Calculated properties

Formula; Space group; Case; Method; Remark; Result
TaSi2 (tantalum disilicide); P6222; carbon in an interstitial position; PBEsol + defect scattering theory; not checked against measurements; Tr(Δρ_0)/(3c) (c → 0) 51.4 μΩ cm per at.%
amorphous phase of In-Ga-Zn-O with 5:1:6 cation stoichiometry; -; "O atom (neighbours Zn at 1.97 Å (which has 4 O), Zn at 2.04 Å (4 O), In at 2.13 Å (4 O), In at 2.27 Å (6 O); 2.62 Å from the defect) at an O vacancy holding one H (charge +1; as H on metal; the missing O was bonded to 1 In, 1 Ga and 1 Zn; nearest metals Ga at 1.8 Å, In at 2.0 Å, Zn at 2.8 Å, In at 3.4 Å and Zn at 3.7 Å)"; r2SCAN ΔSCF; "not checked against measurements; a learned potential made the glass; without the cell's charged background, about 0.2 eV higher per unit of positive charge"; oxygen 1s core-level binding energy minus its mean value in the film without defects 0.20 eV
Si-N bond breaking by HF2⁻ (aqueous, SiO_xN_y cluster model Si(NHSiH3)(OSiH3)(OH)-NHSiH3); -; microsolvated by 3 extra waters, 1 mol/L etchant, associative route; r2SCAN-D4/SMD//B3LYP-D4; this method missed its lab check; "G_rel of the 3rd TS (Si-N bond-breaking step, T = 25 °C, zero at isolated reactants) 3.6 kJ/mol; Gibbs free energy change from the separated reactants to the product complex at 25 °C -38.5 kJ/mol"
La2Rh2In; P4/mbm; geometry optimized at the r²SCAN level; LAK + Boltzmann transport with a constant mean free path; not checked against measurements; "transverse orbital magnetoresistance Δρ/ρ at Bλ = 100 T nm (averaged over three axes) 2.9 %; transverse orbital magnetoresistance Δρ/ρ at Bλ = 1000 T nm (averaged over three axes) 76 %; longitudinal orbital MR (three-axis average, field × mean free path = 100 T nm) 1.1 %; longitudinal orbital MR (three-axis average, field × mean free path = 1000 T nm) 19 %"
amorphous In-Ga-Zn oxide (In:Ga:Zn = 4:2:3); -; Ga atom (bonded to 5 O at 1.88 to 2.04 Å), defect-free, quenched sample 4; HSE06 on r2SCAN geometries; "such values missed their lab check; a learned potential made the glass"; ⁷¹Ga quadrupolar coupling constant C_Q 9.8 MHz
O-atom transfer CuCl(g) + N2O(g) → CuOCl(g) + N2(g); -; -; CCSD(T)//ωB97X-D3(BJ); "the same calculation in ωB97M-V missed its lab check on transition metals' reaction enthalpies; a large T1 diagnostic"; H(products) − H(reactants) at 298 K -45.3 kJ/mol
the reaction Al(CH3)* → Al* + CH3* on Co(0001); -; -; RPBE//rev-vdW-DF2; -; reaction barrier measured from the adsorbed reactant 1.63 eV
gas-phase reaction ClNO⁻ (weakly bound complex) → NCl⁻ + O; -; -; ωB97M-V//ωB97X-D3(BJ); not checked against measurements; ΔE of dissociation at 0 K 6.82 eV